DFT results

rev-vdW-DF2 run on the reaction AlI3* → AlI2* + I* on Al-terminated Al3Ti(110) precovered with 10.0 Cl per nm², 1.4 nm² cell (remark: the layer has a lower arrangement that the search missed; the surface itself rearranges; may include a further rebuilding of the surface) finished: Al-I bond length in the transition state (breaking bond) = 3.86 Å, modulus of the imaginary harmonic frequency of the transition structure on a rigid slab = 23 cm^-1, net charge on the adsorbate at the saddle point (Bader partitioning) = 0.51 e, ΔZPE‡ (forward) = -0.01 eV
PBEsol ΔSCF on r²SCAN+rVV10 geometries run on F-covered α-cristobalite SiO2(101) (F coverage = 4.9 nm⁻²), C atom (in CF2; bonded to 2 F, and to F and Si of the surface) of reacted CF2 (turned into CF3 (with F from the slab, on Si)), adsorbate coverage of 0.61 per nm² (remark: not checked against measurements; other products may be lower) finished: C 1s core-level shift with respect to C bound to 2 F atoms in gaseous CF2 = -0.68 eV
rev-vdW-DF2 run on MoOCl4 adsorbed on the I-precovered (5.6 nm⁻²), Si-terminated (112) surface of tetragonal MoSi2, lateral cell area: 1.24 nm² (remark: the search may have missed a lower arrangement of the layer; a rough estimate, and no saddle; the path's top lies elsewhere) finished: molecular penetration barrier of the covering layer, gas-phase reference = 0.43 eV
DD-PBE0 on HSE06 geometries run on HfO2 (hafnium oxide) [Pca2_1, no. 29], hafnium-site magnesium complexed with the hydrogen interstitial (Mg_Hf–H_i), charge 0, spin 1/2, about C1 symmetry, nucleus: Hf with 7 O at 2.02 to 2.27 Å, 2.27 Å from the atom with the most spin (remark: this charge is never the stable one; the electron may be partly the host's own) finished: ∫(ρ↑ − ρ↓) dV over the atom's Voronoi cell = -0.011 electrons
ωB97M-V//r²SCAN+rVV10 run on periodic bulk crystal of SrF2 [Fm-3m], etch reaction SrF2(s) + 2 Hdmae(g) → Sr(dmae)2(g) + 2 HF(g) (dmae = 2-dimethylaminoethoxide) (remark: only r2SCAN+rVV10 has a lab check's verdict) finished: overall reaction energy per atom removed = 5.25 eV
harmonic transition-state theory on RPBE//rev-vdW-DF2 run on reaction Co(Cp)* + H* → Co* + CpH* on Co/Si-terminated CoSi2(110) (remark: the saddle is only one stage's, and another may be higher; DFT didn't follow the whole path) finished: lg(kf/s⁻¹) at 200 °C, site-normalised, unit coverages = 6.0, lg(kf/s⁻¹) at 300 °C, site-normalised, unit coverages = 7.5, lg(kf/s⁻¹) at 400 °C, site-normalised, unit coverages = 8.5, base-10 logarithm of the per-site reverse rate constant in s⁻¹ at 300 °C and unit coverages = 1.7
r²SCAN+rVV10//rev-vdW-DF2 run on scission of surface-bound SiF3N(CH3)2 into surface-bound N(CH3)2 and SiF3 on the Si/Ti termination of Ti5Si3(0001) (remark: the same calculation in rev-vdW-DF2 missed its lab check; run without spin, with rev-vdW-DF2's change with spin added; the program warned about an electronic state) finished: transition-state energy relative to the adsorbed reactant = 0.68 eV, transition-state energy relative to the gas-phase reactant = -1.60 eV
r²SCAN+rVV10 run on adsorbate-free MgO(100), ligand transfer O* + MoF6 → O-MoF5* + F*, which hands F to a top Mg atom (originally bonded to 5 O), A = 1.41 nm² per surface cell (remark: not checked against measurements; includes a rearrangement of the surface; its electronic state is in doubt; the path was followed in a higher electronic state) finished: product energy with respect to the separated reactants = -1.06 eV
r²SCAN run on wurtzite GaN, gallium-site germanium complexed with gallium-site magnesium (Ge_Ga–Mg_Ga), charge 0, C1 symmetry, local vibrational mode: the 3rd highest of 4, in a phonon gap (remark: its lab check passed, but had no case like this) finished: change in harmonic vibrational wavenumber when magnesium-26 replaces magnesium-24 in the defect center = -5.8 cm^-1
r²SCAN+rVV10 run on monoclinic (P21/c) Hf0.5Zr0.5O2 with Sc on 6.25% of cation sites and Cl on 3.12% of anion sites, fully relaxed, single Hf15Zr15Sc2O62Cl2 SQS finished: average AIM (Bader) charge of Sc = 2.08 e, average AIM (Bader) charge of Hf = 2.72 e, average AIM (Bader) charge of Zr = 2.68 e, average AIM (Bader) charge of O = -1.35 e, average AIM (Bader) charge of Cl = -0.70 e
LAK on r²SCAN geometries run on Zn2SnO4 (P4122):Ti_Zn 6.25%, 1.5×10²¹ cm⁻³, charge-neutral periodic doping, site bonded to 6 oxygen atoms, cell fixed to the undoped r2SCAN lattice, dopant site symmetry 2, no spin-orbit interaction (remark: not checked against measurements) finished: band-center energy of the second-lowest Ti d level in the majority-spin conduction band, referenced to the VBM = 4.20 eV, lower edge of the second-lowest majority-spin Ti d resonance in the conduction band relative to the valence band maximum = 4.05 eV, E_top of the second-lowest majority-spin Ti d conduction-band level − E_VBM = 4.35 eV, occupied fraction of the second-lowest majority-spin Ti d-like level in the CB = 0.0 %, fraction of the second-lowest majority-spin Ti d conduction-band state localized on Ti = 79 %
HSE06 on r²SCAN+rVV10 geometries run on an α-In2Se3-type monolayer of Ga2Te3, relaxed from a polar start, fourfold metal below and sixfold above (remark: not checked against measurements; the polar form is unstable; another form is lower than the polar one) finished: out-of-plane polarization P_2D (positive upward) = -8.07 pC/m, voltage of the top-side vacuum with respect to the bottom-side vacuum = -0.911 V
harmonic transition-state theory on RPBE//rev-vdW-DF2 run on reaction Ru(acac)2(CO)2* → Ru(CH3C(O)CC(CH3)O)(acac)(CO)2* + H* on Al-terminated RuAl(100) precovered with 11.2 H per nm², 1.61 nm² cell, acac: acetylacetonate (remark: the barrier may be far too high, as the path may not begin at the reactant's lowest pose; may be too fast, as any rise to the separated fragments isn't counted) finished: log10 of the forward rate constant in s⁻¹ at 200 °C = -5.5, log10 of the forward rate constant in s⁻¹ at 300 °C = -2.3, log10 of the forward rate constant in s⁻¹ at 400 °C = 0.1
LDA run on Ruddlesden-Popper-type Ba4Zr3O10, (001) film at -2% biaxial strain, space group Cmce, the ideal Ruddlesden-Popper cell's axes a ≤ b, single domain at 0 K and fixed strain (remark: not checked against measurements; the Ruddlesden-Popper cell can't hold tilts that may lower it) finished: mean static dielectric constant ε0 = 33.5, through-thickness static relative permittivity = 28.9, a-axis static dielectric constant = 35.8, static permittivity in the b direction = 35.8, static permittivity εc = 28.9
r²SCAN run on amorphous In-Zn-O with In:Zn = 2:1, O atom (bonded to 3 In and 1 Zn; 2.91 Å from the defect) at an O vacancy holding two H (charge 0; as two H on metals; the missing O was bonded to 4 In; nearest metals In at 1.7 Å, In at 2.4 Å, In at 2.4 Å, In at 2.8 Å and Zn at 3.7 Å) (remark: not checked against measurements; a learned potential made the glass; includes a lasting rearrangement of the glass; with the core hole its sign may differ) finished: initial-state O 1s core-level binding energy shift relative to the O average in the defect-free film = -0.04 eV, initial-state O 1s core-level binding energy shift relative to the same atom in the defect-free structure = 0.26 eV
HSE06 on r²SCAN geometries run on amorphous In-Ga-Zn oxide (In:Ga:Zn = 5:1:3), metal with a share of the trapped electrons at an O vacancy (charge 0) (remark: such values missed their lab check; a learned potential made the glass; some sites may ionize in a larger cell; some sites aren't minima in HSE06) finished: zinc-67 quadrupolar coupling magnitude C_Q averaged across 8 sites where the atom is zinc = 19.7 MHz, min abs(C_Q) of ⁶⁷Zn over 8 sites where the atom is Zn = 10.7 MHz, maximum magnitude of the ⁶⁷Zn quadrupolar coupling constant C_Q over 8 sites where that atom is Zn = 31.4 MHz, standard deviation (1σ) of the magnitude of the ⁶⁷Zn quadrupolar coupling constant C_Q over 8 Zn sites = 9.1 MHz